* amorphous In-Zn mixed oxide with a molar In-to-Zn ratio of 1:2, O atom (bonded to 2 In and 2 Zn; 3.35 Å from the defect) at an O vacancy holding one H (charge -1; as H on metal; the missing O was bonded to 4 Zn; nearest metals Zn at 1.8 Å, Zn at 1.8 Å, Zn at 2.0 Å, Zn at 2.1 Å and Zn at 2.9 Å): DFT-r2SCAN (remark: not checked against measurements; a learned potential made the glass; it may ionize in a larger cell; metals trap two of the electrons, and in HSE06 such forms are almost never as stable as charge +1; without the cell's charged background, about 0.2 eV higher per unit of positive charge; with the core hole its sign may differ) initial-state O 1s binding-energy shift (relative to its element's mean in the defect-free film) 0.11 eV, initial-state O 1s binding-energy shift (relative to the same atom without the defect) 0.03 eV
* amorphous multicomponent oxide with In, Ga and Zn cations in a mole ratio of 10:1:1, O atom (bonded to 2 In and 1 Ga; 3.43 Å from the defect) at an O vacancy holding one H (charge -1; as H on metal; the missing O was bonded to 2 In and 1 Ga; nearest metals In at 1.6 Å, In at 2.1 Å, Ga at 2.4 Å, Zn at 3.6 Å and In at 3.9 Å): DFT-r2SCAN (remark: not checked against measurements; a learned potential made the glass; it may ionize in a larger cell; metals trap two of the electrons, and in HSE06 such forms are almost never as stable as charge +1; without the cell's charged background, about 0.2 eV higher per unit of positive charge; with the core hole its sign may differ) initial-state O 1s binding-energy shift (relative to its element's mean in the defect-free film) -0.18 eV, initial-state O 1s binding-energy shift (relative to the same atom without the defect) -0.26 eV
* amorphous multicomponent oxide with In, Ga and Zn cations in a mole ratio of 3:2:1, O atom (bonded to 3 In and 1 Zn; to 2 In and 1 Zn without the defect; 2.62 Å from the defect) at an O vacancy with one H 2.9 Å away (charge -1; as H on metal; the missing O was bonded to 1 In, 1 Ga and 2 Zn; the metals nearest to the vacant site are Ga at 1.7 Å, In at 1.9 Å, Zn at 2.2 Å, Zn at 2.3 Å and In at 3.6 Å): DFT-r2SCAN (remark: not checked against measurements; a learned potential made the glass; it may ionize in a larger cell; metals trap two of the electrons, and in HSE06 such forms are almost never as stable as charge +1; without the cell's charged background, about 0.2 eV higher per unit of positive charge; with the core hole its sign may differ) initial-state O 1s binding-energy shift (relative to its element's mean in the defect-free film) -0.39 eV, initial-state O 1s binding-energy shift (relative to the same atom without the defect) -0.31 eV
* amorphous Ga-Zn mixed oxide with a molar Ga-to-Zn ratio of 5:1, O atom (bonded to 3 Ga; 2.80 Å from the defect) at an O vacancy holding two H (charge +2; as one H on metal and a hydroxyl; the missing O was bonded to 3 Ga; nearest metals Ga at 1.8 Å, Ga at 2.0 Å, Ga at 2.2 Å, Ga at 3.1 Å and Zn at 3.6 Å): DFT-r2SCAN (remark: not checked against measurements; a learned potential made the glass; without the cell's charged background, about 0.2 eV higher per unit of positive charge; with the core hole its sign may differ) initial-state O 1s binding-energy shift (relative to its element's mean in the defect-free film) 0.64 eV, initial-state O 1s binding-energy shift (relative to the same atom without the defect) 0.42 eV
* amorphous In-Ga mixed oxide with a molar In-to-Ga ratio of 2:1, O atom (bonded to 4 In; to 3 In and 1 Ga without the defect; 3.94 Å from the defect) at interstitial H (charge -1; as a hydroxyl; nearest metals In at 2.5 Å, Ga at 2.7 Å, In at 2.8 Å, In at 2.8 Å and Ga at 2.9 Å): DFT-r2SCAN (remark: not checked against measurements; a learned potential made the glass; it may ionize in a larger cell; metals trap two of the electrons, and in HSE06 such forms are almost never as stable as charge +1; includes a lasting rearrangement of the glass; without the cell's charged background, about 0.2 eV higher per unit of positive charge; with the core hole its sign may differ) initial-state O 1s binding-energy shift (relative to its element's mean in the defect-free film) -0.51 eV, initial-state O 1s binding-energy shift (relative to the same atom without the defect) -0.11 eV
* amorphous Ga-Zn mixed oxide with a molar Ga-to-Zn ratio of 2:1, O atom (bonded to 3 Ga; 3.39 Å from the defect) at interstitial H (charge -1; as a hydroxyl; nearest metals Ga at 2.4 Å, Ga at 2.4 Å, Ga at 2.6 Å, Ga at 2.9 Å and Ga at 3.0 Å): DFT-r2SCAN (remark: not checked against measurements; a learned potential made the glass; metals trap two of the electrons; includes a lasting rearrangement of the glass; without the cell's charged background, about 0.2 eV higher per unit of positive charge; with the core hole its sign may differ) initial-state O 1s binding-energy shift (relative to its element's mean in the defect-free film) 0.39 eV, initial-state O 1s binding-energy shift (relative to the same atom without the defect) -0.08 eV
* amorphous Ga-Zn mixed oxide with a molar Ga-to-Zn ratio of 1:5, O atom (bonded to 1 Ga and 2 Zn; 2.83 Å from the defect) at an O vacancy holding one H (charge -1; as H on metal; the missing O was bonded to 4 Zn; nearest metals Zn at 1.9 Å, Zn at 2.0 Å, Zn at 2.1 Å, Zn at 2.2 Å and Zn at 3.4 Å): DFT-r2SCAN (remark: not checked against measurements; a learned potential made the glass; it may ionize in a larger cell; metals trap two of the electrons, and in HSE06 such forms are almost never as stable as charge +1; without the cell's charged background, about 0.2 eV higher per unit of positive charge; with the core hole its sign may differ) initial-state O 1s binding-energy shift (relative to its element's mean in the defect-free film) -0.48 eV, initial-state O 1s binding-energy shift (relative to the same atom without the defect) -0.20 eV
* amorphous multicomponent oxide with In, Ga and Zn cations in a mole ratio of 4:1:1, O atom (bonded to 2 In and 2 Zn; 3.84 Å from the defect) at an O vacancy with one H 2.5 Å away (charge -1; as H on metal; the missing O was bonded to 4 In; the metals nearest to the vacant site are In at 1.9 Å, In at 2.0 Å, In at 2.0 Å, In at 2.4 Å and In at 3.7 Å): DFT-r2SCAN (remark: not checked against measurements; a learned potential made the glass; the structure isn't a minimum in HSE06; it may ionize in a larger cell; metals trap two of the electrons, and in HSE06 such forms are almost never as stable as charge +1; includes a lasting rearrangement of the glass; without the cell's charged background, about 0.2 eV higher per unit of positive charge; with the core hole its sign may differ) initial-state O 1s binding-energy shift (relative to its element's mean in the defect-free film) -0.01 eV, initial-state O 1s binding-energy shift (relative to the same atom without the defect) -0.17 eV
* amorphous In-Ga-Zn oxide (In:Ga:Zn = 3:1:1), O atom (bonded to 3 In and 1 Zn; 3.47 Å from the defect) at interstitial H (charge +1; as a hydroxyl; nearest metals Ga at 2.4 Å, Zn at 2.4 Å, Zn at 2.7 Å, In at 3.0 Å and In at 3.2 Å): DFT-r2SCAN (remark: not checked against measurements; a learned potential made the glass; without the cell's charged background, about 0.2 eV higher per unit of positive charge; with the core hole its sign may differ) initial-state O 1s binding-energy shift (relative to its element's mean in the defect-free film) -0.44 eV, initial-state O 1s binding-energy shift (relative to the same atom without the defect) 0.15 eV
* amorphous multicomponent oxide with In, Ga and Zn cations in a mole ratio of 2:3:1, O atom (bonded to 2 Ga and 1 Zn; 3.60 Å from the defect) at interstitial H (charge -1; as H on metal; nearest metals Ga at 1.5 Å, Ga at 2.5 Å, Ga at 2.7 Å, In at 2.9 Å and In at 3.2 Å): DFT-r2SCAN (remark: not checked against measurements; a learned potential made the glass; usually not the lowest form at this charge; without the cell's charged background, about 0.2 eV higher per unit of positive charge; with the core hole its sign may differ) initial-state O 1s binding-energy shift (relative to its element's mean in the defect-free film) -0.15 eV, initial-state O 1s binding-energy shift (relative to the same atom without the defect) 0.00 eV
* Ga₂O₃ in the amorphous phase, O atom (bonded to 3 Ga; 2.56 Å from the defect) at an O vacancy holding one H (charge -1; as H on metal; the missing O was bonded to 3 Ga; nearest metals Ga at 1.9 Å, Ga at 1.9 Å, Ga at 2.0 Å, Ga at 2.6 Å and Ga at 3.2 Å): DFT-r2SCAN (remark: not checked against measurements; a learned potential made the glass; metals trap two of the electrons; without the cell's charged background, about 0.2 eV higher per unit of positive charge; with the core hole its sign may differ) initial-state O 1s binding-energy shift (relative to its element's mean in the defect-free film) 0.77 eV, initial-state O 1s binding-energy shift (relative to the same atom without the defect) 0.38 eV
* amorphous multicomponent oxide with In, Ga and Zn cations in a mole ratio of 2:1:3, O atom (of a hydroxyl; neighbours Zn at 1.93 Å (which has 4 O), Zn at 2.08 Å (5 O), Zn at 2.14 Å (5 O); H at 0.976 Å; 0.98 Å from the defect) at interstitial H (charge -1; as a hydroxyl; nearest metals Zn at 2.3 Å, Zn at 2.4 Å, Zn at 2.5 Å, Zn at 2.6 Å and In at 2.8 Å): DFT-r2SCAN (remark: not checked against measurements; a learned potential made the glass; metals trap two of the electrons, and in HSE06 such forms are almost never as stable as charge +1; includes a lasting rearrangement of the glass; without the cell's charged background, about 0.2 eV higher per unit of positive charge; with the core hole its sign may differ) initial-state O 1s binding-energy shift (relative to its element's mean in the defect-free film) 0.36 eV, initial-state O 1s binding-energy shift (relative to the same atom without the defect) 0.22 eV
* amorphous In-Zn mixed oxide with a molar In-to-Zn ratio of 5:1, O atom (bonded to 1 In and 3 Zn; 3.86 Å from the defect) at interstitial H (charge -1; as a hydroxyl; nearest metals Zn at 2.5 Å, Zn at 2.7 Å, In at 2.8 Å, In at 2.8 Å and In at 2.9 Å): DFT-r2SCAN (remark: not checked against measurements; a learned potential made the glass; it may ionize in a larger cell; metals trap two of the electrons, and in HSE06 such forms are almost never as stable as charge +1; without the cell's charged background, about 0.2 eV higher per unit of positive charge; with the core hole its sign may differ) initial-state O 1s binding-energy shift (relative to its element's mean in the defect-free film) -0.07 eV, initial-state O 1s binding-energy shift (relative to the same atom without the defect) 0.06 eV
* a-InGaZnO₄ at a low density of 4.75 g/cm³, O atom (bonded to 1 Ga and 2 Zn; 2.50 Å from the defect) at an O vacancy (charge +2; the missing O was bonded to 1 In and 3 Zn; nearest metals Zn at 2.0 Å, Zn at 2.5 Å, In at 2.5 Å, Zn at 2.9 Å and Zn at 3.2 Å): DFT-r2SCAN (remark: not checked against measurements; a learned potential made the glass; without the cell's charged background, about 0.2 eV higher per unit of positive charge; with the core hole its sign may differ) initial-state O 1s binding-energy shift (relative to its element's mean in the defect-free film) 0.04 eV, initial-state O 1s binding-energy shift (relative to the same atom without the defect) 0.29 eV
* amorphous Ga-Zn mixed oxide with a molar Ga-to-Zn ratio of 1:2, O atom (bonded to 2 Ga and 2 Zn; 3.29 Å from the defect) at an O vacancy holding one H (charge +1; as H on metal; the missing O was bonded to 2 Ga and 1 Zn; nearest metals Zn at 1.9 Å, Ga at 2.0 Å, Ga at 2.4 Å, Zn at 3.2 Å and Ga at 3.3 Å): DFT-r2SCAN (remark: not checked against measurements; a learned potential made the glass; without the cell's charged background, about 0.2 eV higher per unit of positive charge; with the core hole its sign may differ) initial-state O 1s binding-energy shift (relative to its element's mean in the defect-free film) 0.77 eV, initial-state O 1s binding-energy shift (relative to the same atom without the defect) -0.04 eV
* In₂O₃ in the amorphous phase, O atom (bonded to 3 In; 3.19 Å from the defect) at an O vacancy with one H 2.8 Å away (charge -1; as H on metal; the missing O was bonded to 4 In; the metals nearest to the vacant site are In at 1.8 Å, In at 2.1 Å, In at 2.1 Å, In at 2.6 Å and In at 3.7 Å): DFT-r2SCAN (remark: not checked against measurements; a learned potential made the glass; it may ionize in a larger cell; metals trap two of the electrons, and in HSE06 such forms are almost never as stable as charge +1; without the cell's charged background, about 0.2 eV higher per unit of positive charge; with the core hole its sign may differ) initial-state O 1s binding-energy shift (relative to its element's mean in the defect-free film) -0.08 eV, initial-state O 1s binding-energy shift (relative to the same atom without the defect) 0.16 eV
* amorphous In-Ga oxide (In:Ga = 1:2), O atom (bonded to 2 In and 1 Ga; 3.87 Å from the defect) at an O vacancy (charge 0; the missing O was bonded to 3 Ga; nearest metals Ga at 1.6 Å, Ga at 2.0 Å, Ga at 2.1 Å, In at 3.3 Å and Ga at 3.4 Å): DFT-r2SCAN (remark: not checked against measurements; a learned potential made the glass; includes a lasting rearrangement of the glass; with the core hole its sign may differ) initial-state O 1s binding-energy shift (relative to its element's mean in the defect-free film) 0.05 eV, initial-state O 1s binding-energy shift (relative to the same atom without the defect) 0.19 eV
* amorphous In-Ga-Zn oxide (In:Ga:Zn = 1:1:4), O atom (bonded to 1 Ga and 3 Zn; 2.78 Å from the defect) at interstitial H (charge -1; as a hydroxyl; nearest metals Zn at 2.5 Å, Zn at 2.7 Å, Zn at 2.8 Å, Zn at 2.8 Å and Ga at 3.0 Å): DFT-r2SCAN (remark: not checked against measurements; a learned potential made the glass; metals trap two of the electrons, and in HSE06 such forms are almost never as stable as charge +1; without the cell's charged background, about 0.2 eV higher per unit of positive charge; with the core hole its sign may differ) initial-state O 1s binding-energy shift (relative to its element's mean in the defect-free film) 0.08 eV, initial-state O 1s binding-energy shift (relative to the same atom without the defect) 0.22 eV
* amorphous In-Ga mixed oxide with a molar In-to-Ga ratio of 3:1, O atom (bonded to 2 In and 1 Ga; 2.50 Å from the defect) at interstitial H (charge -1; as H on metal; nearest metals In at 1.8 Å, In at 2.3 Å, Ga at 2.4 Å, Ga at 2.6 Å and Ga at 2.9 Å): DFT-r2SCAN (remark: not checked against measurements; a learned potential made the glass; it may ionize in a larger cell; usually not the lowest form at this charge; without the cell's charged background, about 0.2 eV higher per unit of positive charge; with the core hole its sign may differ) initial-state O 1s binding-energy shift (relative to its element's mean in the defect-free film) -0.30 eV, initial-state O 1s binding-energy shift (relative to the same atom without the defect) -0.30 eV
* amorphous In-Zn mixed oxide with a molar In-to-Zn ratio of 2:1, O atom (bonded to 2 In and 1 Zn; 3.17 Å from the defect) at interstitial H (charge -1; as H on metal; nearest metals In at 1.8 Å, In at 1.9 Å, In at 3.0 Å, In at 3.4 Å and Zn at 3.7 Å): DFT-r2SCAN (remark: not checked against measurements; a learned potential made the glass; usually not the lowest form at this charge; includes a lasting rearrangement of the glass; without the cell's charged background, about 0.2 eV higher per unit of positive charge; with the core hole its sign may differ) initial-state O 1s binding-energy shift (relative to its element's mean in the defect-free film) 0.15 eV, initial-state O 1s binding-energy shift (relative to the same atom without the defect) 0.12 eV
* amorphous In-Ga mixed oxide with a molar In-to-Ga ratio of 1:5, O atom (bonded to 1 In and 3 Ga; 2.97 Å from the defect) at an O vacancy holding one H (charge -1; as H on metal; the missing O was bonded to 3 Ga; nearest metals Ga at 1.8 Å, Ga at 1.8 Å, Ga at 2.6 Å, Ga at 3.4 Å and Ga at 3.5 Å): DFT-r2SCAN (remark: not checked against measurements; a learned potential made the glass; metals trap two of the electrons, and in HSE06 such forms are almost never as stable as charge +1; includes a lasting rearrangement of the glass; without the cell's charged background, about 0.2 eV higher per unit of positive charge; with the core hole its sign may differ) initial-state O 1s binding-energy shift (relative to its element's mean in the defect-free film) 0.39 eV, initial-state O 1s binding-energy shift (relative to the same atom without the defect) -0.01 eV
* amorphous multicomponent oxide with In, Ga and Zn cations in a mole ratio of 1:3:2, O atom (bonded to 1 Ga and 3 Zn; 2.73 Å from the defect) at an O vacancy holding two H (charge +2; as one H on metal and a hydroxyl; the missing O was bonded to 1 Ga and 3 Zn; nearest metals Zn at 1.8 Å, Zn at 1.9 Å, Ga at 2.2 Å, Zn at 2.9 Å and Ga at 3.3 Å): DFT-r2SCAN (remark: not checked against measurements; a learned potential made the glass; without the cell's charged background, about 0.2 eV higher per unit of positive charge; with the core hole its sign may differ) initial-state O 1s binding-energy shift (relative to its element's mean in the defect-free film) 0.37 eV, initial-state O 1s binding-energy shift (relative to the same atom without the defect) 0.01 eV
* amorphous multicomponent oxide with In, Ga and Zn cations in a mole ratio of 2:1:2, O atom (bonded to 2 In, 1 Ga and 1 Zn; 3.32 Å from the defect) at interstitial H (charge +1; as a hydroxyl; nearest metals Zn at 2.4 Å, Zn at 2.4 Å, In at 2.5 Å, In at 2.6 Å and Ga at 2.7 Å): DFT-r2SCAN (remark: not checked against measurements; a learned potential made the glass; without the cell's charged background, about 0.2 eV higher per unit of positive charge; with the core hole its sign may differ) initial-state O 1s binding-energy shift (relative to its element's mean in the defect-free film) -0.35 eV, initial-state O 1s binding-energy shift (relative to the same atom without the defect) 0.12 eV
* amorphous In-Zn mixed oxide with a molar In-to-Zn ratio of 1:1, O atom (bonded to 2 In and 2 Zn; 2.97 Å from the defect) at an O vacancy holding one H (charge +1; as H on metal; the missing O was bonded to 2 In and 2 Zn; nearest metals Zn at 1.9 Å, In at 2.1 Å, In at 2.2 Å, Zn at 2.3 Å and Zn at 3.0 Å): DFT-r2SCAN (remark: not checked against measurements; a learned potential made the glass; without the cell's charged background, about 0.2 eV higher per unit of positive charge; with the core hole its sign may differ) initial-state O 1s binding-energy shift (relative to its element's mean in the defect-free film) -0.13 eV, initial-state O 1s binding-energy shift (relative to the same atom without the defect) 0.07 eV